Sn_Ga–Be_Ga in monoclinic Ga₂O₃ (charge +1, spin 1/2, on the Ga site with 4 O at a mean 1.84 Å and the Ga site with 6 O at a mean 2.00 Å, about Cs symmetry) was studied in PBEsol on HSE06 geometries, where its net spin on all the Be atoms equals -0.01 electrons, its net spin on all the Ga atoms equals -0.01 electrons, its net spin on all the O atoms equals 1.02 electrons and its net spin on all the Sn atoms equals 0.00 electrons.